First-principles data

Compound  Case  Method  Remark  Highest occupied level of the slab's upper half (relative to vacuum) [eV]  Lowest unoccupied level of the slab's upper half (relative to vacuum) [eV]
(10-10) surface of GaN, capped with one OH per top-layer Ga and one H per top-layer N, after uptake of 4.1 HF per nm²  0.99 nm² cell  r2SCAN+rVV10  a rebuilt layer, which a real surface needn't reach  -6.18  -3.28